DFT results

wurtzite GaN co-doped with Zn (8.33% of cation sites) and Nb (4.17% of cation sites), zero pressure, one Ga₄₂Zn₄Nb₂N₄₈ SQS, single-domain state; LDA (remark: not checked against measurements); piezoelectric stress coefficient e33: 0.91 C/m2; piezoelectric stress coefficient e31: -0.45 C/m2; piezoelectric stress coefficient e15: -0.30 C/m2; e31,f: -0.72 C/m2
polar Pca2₁ phase of ZrO₂ with 12.5 cat.% Ce, fully relaxed, one Zr₂₈Ce₄O₆₄ special quasirandom structure (SQS), single-domain, x_1 along the long axis and x_3 along P, with P referenced to fluorite; r²SCAN (remark: not checked against measurements); piezoelectric stress coefficient e33: -1.59 C/m2; piezoelectric stress coefficient e31: -1.77 C/m2; piezoelectric stress coefficient e32: -1.78 C/m2; piezoelectric stress coefficient e15: -0.23 C/m2; piezoelectric stress coefficient e24: 0.73 C/m2
wurtzite GaN with Mg on 33.3% of the cation sites and Ta on 16.7% of the cation sites, stress-free, one quasi-random Ga24Mg16Ta8N48 cell, single domain; r²SCAN (remark: not checked against measurements); piezoelectric stress coefficient e33: 1.62 C/m2; piezoelectric stress coefficient e31: -0.39 C/m2; piezoelectric stress coefficient e15: -0.18 C/m2; e31,f: -1.16 C/m2
wurtzite AlN co-doped with Mg (37.5% of cation sites) and W (12.5% of cation sites), zero pressure, one Al₂₄Mg₁₈W₆N₄₈ SQS, single-domain state; HSE06 (remark: not checked against measurements); piezoelectric stress coefficient e33: 2.27 C/m2; piezoelectric stress coefficient e31: -0.40 C/m2; piezoelectric stress coefficient e15: -0.24 C/m2; e31,f: -1.83 C/m2
Pca2₁ ZrO₂ with In on 6.25% and Ta on 6.25% of the cation sites, fully relaxed, one Zr₂₈In₂Ta₂O₆₄ special quasirandom structure (SQS), single-domain, x_1 along the long axis and x_3 along P, with P referenced to fluorite; HSE06 (remark: not checked against measurements); piezoelectric stress coefficient e33: -1.51 C/m2; piezoelectric stress coefficient e31: -2.47 C/m2; piezoelectric stress coefficient e32: -1.81 C/m2; piezoelectric stress coefficient e15: -0.37 C/m2; piezoelectric stress coefficient e24: 0.63 C/m2
wurtzite Zn0.67Mg0.33O with S on 2.08% of the anion sites, stress-free, one quasi-random Zn32Mg16O47S cell, single domain; r²SCAN+rVV10 (remark: not checked against measurements); piezoelectric stress coefficient e33: 1.46 C/m2; piezoelectric stress coefficient e31: -0.65 C/m2; piezoelectric stress coefficient e15: -0.48 C/m2; e31,f: -1.46 C/m2
vacancy-compensated Ba-doped Pca2₁ ZrO₂, Ba on 6.25% of cation sites and vacancies on 3.12% of O sites, fully relaxed, one Zr₃₀Ba₂O₆₂ special quasirandom structure (SQS), single-domain, x_1 along the long axis and x_3 along P, with P referenced to fluorite; PBEsol (remark: not checked against measurements); piezoelectric stress coefficient e33: -1.68 C/m2; piezoelectric stress coefficient e31: -1.51 C/m2; piezoelectric stress coefficient e32: -2.25 C/m2; piezoelectric stress coefficient e15: -0.36 C/m2; piezoelectric stress coefficient e24: 0.55 C/m2
vacancy-compensated Y-doped Pca2₁ HfO₂, Y on 6.25% of cation sites and vacancies on 1.56% of O sites, (111) film, 0% biaxial strain, Hf₃₀Y₂O₆₃ SQS cell, single domain, axis 1 = long axis, axis 3 ∥ P (fluorite reference); r²SCAN (remark: not checked against measurements); piezoelectric stress coefficient e33: -1.15 C/m2; piezoelectric stress coefficient e31: -1.58 C/m2; piezoelectric stress coefficient e32: -1.36 C/m2; piezoelectric stress coefficient e15: -0.25 C/m2; piezoelectric stress coefficient e24: 0.60 C/m2
wurtzite GaN co-doped with Ca (16.7% of cation sites) and Si (16.7% of cation sites), film orientation (0001), +2% biaxial strain, single quasi-random Ga₃₂Ca₈Si₈N₄₈ supercell, mono-domain; PBEsol (remark: not checked against measurements); piezoelectric stress coefficient e33: 1.13 C/m2; piezoelectric stress coefficient e31: -0.24 C/m2; piezoelectric stress coefficient e15: -0.17 C/m2; e31,f: -0.65 C/m2
polar orthorhombic (Pca21) Hf0.5Zr0.5O2 with Al on 3.12% of the cation sites, Sc on 3.12% of the cation sites and compensating vacancies on 1.56% of the O sites, stress-free, one quasi-random Hf15Zr15AlScO63 cell, single domain, axis 1 the long one and 3 along the polarization as counted from fluorite; PBEsol (remark: not checked against measurements); piezoelectric stress coefficient e33: -1.41 C/m2; piezoelectric stress coefficient e31: -1.63 C/m2; piezoelectric stress coefficient e32: -1.56 C/m2; piezoelectric stress coefficient e15: -0.21 C/m2; piezoelectric stress coefficient e24: 0.75 C/m2
HfO₂ in the polar orthorhombic phase (space group Pca2_1, No. 29) with uncompensated V_O on 1.56% of O sites, epitaxial (111) film, 0% in-plane biaxial strain, Hf₃₂O₆₃ supercell, single domain, 1 = long axis, 3 = direction of P with fluorite as reference; LDA (remark: not checked against measurements); piezoelectric stress coefficient e33: -1.59 C/m2; piezoelectric stress coefficient e31: -1.19 C/m2; piezoelectric stress coefficient e32: -1.34 C/m2; piezoelectric stress coefficient e15: -0.15 C/m2; piezoelectric stress coefficient e24: 0.71 C/m2
Hf₀.₅Zr₀.₅O₂ in the polar orthorhombic phase (space group Pca2_1, No. 29) with uncompensated V_O on 3.12% of O sites, (001) film, 0% biaxial strain, Hf₁₆Zr₁₆O₆₂ SQS cell, single domain, axis 1 = long axis, axis 3 ∥ P (fluorite reference); r²SCAN (remark: not checked against measurements); piezoelectric stress coefficient e33: -1.66 C/m2; piezoelectric stress coefficient e31: -1.62 C/m2; piezoelectric stress coefficient e32: -1.58 C/m2; piezoelectric stress coefficient e15: -0.25 C/m2; piezoelectric stress coefficient e24: 0.67 C/m2
vacancy-compensated Gd-doped Pca2₁ HfO₂, Gd on 6.25% of cation sites and vacancies on 1.56% of O sites, (001) film, 0% biaxial strain, Hf₃₀Gd₂O₆₃ SQS cell, single domain, axis 1 = long axis, axis 3 ∥ P (fluorite reference); r²SCAN (remark: not checked against measurements); piezoelectric stress coefficient e33: -1.28 C/m2; piezoelectric stress coefficient e31: -1.67 C/m2; piezoelectric stress coefficient e32: -1.43 C/m2; piezoelectric stress coefficient e15: -0.28 C/m2; piezoelectric stress coefficient e24: 0.59 C/m2
wurtzite GaN co-doped with Ca (16.7% of cation sites) and Hf (16.7% of cation sites), film orientation (0001), -2% biaxial strain, single quasi-random Ga₃₂Ca₈Hf₈N₄₈ supercell, mono-domain; r²SCAN+rVV10 (remark: not checked against measurements); piezoelectric stress coefficient e33: 0.88 C/m2; piezoelectric stress coefficient e31: -0.70 C/m2; piezoelectric stress coefficient e15: -0.45 C/m2; e31,f: -1.10 C/m2
wz-AlN with a cation-site Y concentration of 33.3%, film orientation (0001), 0% biaxial strain, single quasi-random Al₃₂Y₁₆N₄₈ supercell, mono-domain; r²SCAN+rVV10 (remark: not checked against measurements); piezoelectric stress coefficient e33: 2.10 C/m2; piezoelectric stress coefficient e31: -0.82 C/m2; piezoelectric stress coefficient e15: -0.43 C/m2; e31,f: -1.95 C/m2
polar orthorhombic ZrO₂ (space group Pca2₁), (111) layer strained biaxially by -1%, no domain walls, long axis as 1 and polarization direction as 3, fluorite taken as the nonpolar reference; r²SCAN (remark: not checked against measurements); piezoelectric stress coefficient e33: -1.66 C/m2; piezoelectric stress coefficient e31: -1.65 C/m2; piezoelectric stress coefficient e32: -1.93 C/m2; piezoelectric stress coefficient e15: -0.25 C/m2; piezoelectric stress coefficient e24: 0.75 C/m2
HfO₂ (polar orthorhombic, Pca2_1) co-doped with Al on 12.5% and Si on 6.25% of cation sites, with charge-compensating vacancies on 3.12% of the O sublattice, fully relaxed, one Hf₂₆Al₄Si₂O₆₂ special quasirandom structure (SQS), single-domain, x_1 along the long axis and x_3 along P, with P referenced to fluorite; r²SCAN+rVV10 (remark: not checked against measurements); piezoelectric stress coefficient e33: -1.68 C/m2; piezoelectric stress coefficient e31: -0.99 C/m2; piezoelectric stress coefficient e32: -1.50 C/m2; piezoelectric stress coefficient e15: -0.22 C/m2; piezoelectric stress coefficient e24: 1.03 C/m2
vacancy-compensated B-doped Pca2₁ HfO₂, B on 12.5% of cation sites and vacancies on 3.12% of O sites, fully relaxed, one Hf₂₈B₄O₆₂ special quasirandom structure (SQS), single-domain, x_1 along the long axis and x_3 along P, with P referenced to fluorite; LDA (remark: not checked against measurements); piezoelectric stress coefficient e33: -0.85 C/m2; piezoelectric stress coefficient e31: -0.94 C/m2; piezoelectric stress coefficient e32: -0.69 C/m2; piezoelectric stress coefficient e15: -0.18 C/m2; piezoelectric stress coefficient e24: 0.35 C/m2
wurtzite GaN with Y on 33.3% of the cation sites, (0001) film at -3% biaxial strain, one quasi-random Ga32Y16N48 cell, single domain; PBEsol (remark: not checked against measurements); piezoelectric stress coefficient e33: 1.00 C/m2; piezoelectric stress coefficient e31: -0.79 C/m2; piezoelectric stress coefficient e15: -0.68 C/m2; e31,f: -1.27 C/m2
Si-doped wurtzite Al₀.₇₅Sc₀.₂₅N with Si on 6.25% of cation sites and charge-compensating vacancies on 2.08% of cation sites, film orientation (0001), +3% biaxial strain, single quasi-random Al₃₂Sc₁₂Si₃N₄₈ supercell, mono-domain; r²SCAN (remark: not checked against measurements; functionals disagree widely); piezoelectric stress coefficient e33: 3.11 C/m2
wz-AlN with B on 16.7% of all cation sites, added plane by plane to adjacent (0001) layers, no external stress, supercell composition Al₄₀B₈N₄₈, one polar domain; HSE06 (remark: not checked against measurements); piezoelectric stress coefficient e33: 1.63 C/m2; piezoelectric stress coefficient e31: -0.43 C/m2; piezoelectric stress coefficient e15: -0.34 C/m2; e31,f: -0.89 C/m2
wurtzite Al0.67Sc0.33N with La on 8.33% of the cation sites, (0001) film at +2% biaxial strain, one quasi-random Al28Sc16La4N48 cell, single domain; LDA (remark: not checked against measurements); piezoelectric stress coefficient e33: 3.25 C/m2; piezoelectric stress coefficient e31: -0.73 C/m2; piezoelectric stress coefficient e15: -0.32 C/m2; e31,f: -3.27 C/m2
polar orthorhombic (Pca21) ZrO2 with Gd on 6.25% of the cation sites and compensating vacancies on 1.56% of the O sites, (001) film at +2% biaxial strain, one quasi-random Zr30Gd2O63 cell, single domain, axis 1 the long one and 3 along the polarization as counted from fluorite; r²SCAN (remark: not checked against measurements); piezoelectric stress coefficient e33: -1.75 C/m2; piezoelectric stress coefficient e31: -2.78 C/m2; piezoelectric stress coefficient e32: -1.99 C/m2; piezoelectric stress coefficient e15: -0.42 C/m2; piezoelectric stress coefficient e24: 0.65 C/m2
wz-Al₀.₆₇Sc₀.₃₃N with a cation-site B concentration of 8.33%, film orientation (0001), -3% biaxial strain, single quasi-random Al₂₈Sc₁₆B₄N₄₈ supercell, mono-domain; LDA (remark: not checked against measurements); piezoelectric stress coefficient e33: 1.47 C/m2; piezoelectric stress coefficient e31: -0.77 C/m2; piezoelectric stress coefficient e15: -0.45 C/m2; e31,f: -1.60 C/m2
wz-Ga₀.₇₅Sc₀.₂₅N with a cation-site Al concentration of 33.3%, zero pressure, one Ga₂₀Al₁₆Sc₁₂N₄₈ SQS, single-domain state; r²SCAN+rVV10 (remark: not checked against measurements); piezoelectric stress coefficient e33: 1.83 C/m2; piezoelectric stress coefficient e31: -0.60 C/m2; piezoelectric stress coefficient e15: -0.28 C/m2; e31,f: -1.47 C/m2
polar Pca2₁ phase of Hf₀.₅Zr₀.₅O₂ with 9.38 cat.% Ti, fully relaxed, one Zr₁₅Hf₁₄Ti₃O₆₄ special quasirandom structure (SQS), single-domain, x_1 along the long axis and x_3 along P, with P referenced to fluorite; PBEsol (remark: not checked against measurements); piezoelectric stress coefficient e33: -2.31 C/m2; piezoelectric stress coefficient e31: -3.51 C/m2; piezoelectric stress coefficient e32: -2.59 C/m2; piezoelectric stress coefficient e15: -0.53 C/m2; piezoelectric stress coefficient e24: 0.62 C/m2
Pca2₁ ZrO₂ with Y on 12.5% and Nb on 12.5% of the cation sites, fully relaxed, one Zr₂₄Y₄Nb₄O₆₄ special quasirandom structure (SQS), single-domain, x_1 along the long axis and x_3 along P, with P referenced to fluorite; r²SCAN (remark: not checked against measurements); piezoelectric stress coefficient e33: -2.08 C/m2; piezoelectric stress coefficient e31: -2.99 C/m2; piezoelectric stress coefficient e32: -2.44 C/m2; piezoelectric stress coefficient e15: -0.43 C/m2; piezoelectric stress coefficient e24: 0.82 C/m2
vacancy-compensated Mg-doped Pca2₁ ZrO₂, Mg on 6.25% of cation sites and vacancies on 3.12% of O sites, (111) film, 0% biaxial strain, Zr₃₀Mg₂O₆₂ SQS cell, single domain, axis 1 = long axis, axis 3 ∥ P (fluorite reference); PBEsol (remark: not checked against measurements); piezoelectric stress coefficient e33: -0.68 C/m2; piezoelectric stress coefficient e31: 0.23 C/m2; piezoelectric stress coefficient e32: -1.38 C/m2; piezoelectric stress coefficient e15: 0.06 C/m2; piezoelectric stress coefficient e24: 0.93 C/m2
wz-AlN with a cation-site B concentration of 4.17%, film orientation (0001), +2% biaxial strain, single quasi-random Al₄₆B₂N₄₈ supercell, mono-domain; LDA (remark: not checked against measurements); piezoelectric stress coefficient e33: 2.07 C/m2; piezoelectric stress coefficient e31: -0.55 C/m2; piezoelectric stress coefficient e15: -0.19 C/m2; e31,f: -1.28 C/m2
w-ZnO with 4.17% Se on the anion sublattice, no external stress, supercell composition Zn₄₈O₄₆Se₂, one polar domain; r²SCAN (remark: not checked against measurements); piezoelectric stress coefficient e33: 1.23 C/m2; piezoelectric stress coefficient e31: -0.59 C/m2; piezoelectric stress coefficient e15: -0.47 C/m2; e31,f: -1.20 C/m2
wurtzite AlN with Gd on 16.7% of the cation sites, (0001) film at -1% biaxial strain, one quasi-random Al40Gd8N48 cell, single domain; LDA (remark: not checked against measurements); piezoelectric stress coefficient e33: 1.55 C/m2; piezoelectric stress coefficient e31: -0.78 C/m2; piezoelectric stress coefficient e15: -0.53 C/m2; e31,f: -1.40 C/m2
vacancy-compensated Sr-doped Pca2₁ HfO₂, Sr on 3.12% of cation sites and vacancies on 1.56% of O sites, (001) film, +2% biaxial strain, Hf₃₁SrO₆₃ SQS cell, single domain, axis 1 = long axis, axis 3 ∥ P (fluorite reference); PBEsol (remark: not checked against measurements); piezoelectric stress coefficient e33: -2.01 C/m2; piezoelectric stress coefficient e31: -2.92 C/m2; piezoelectric stress coefficient e32: -1.92 C/m2; piezoelectric stress coefficient e15: -0.61 C/m2; piezoelectric stress coefficient e24: 0.38 C/m2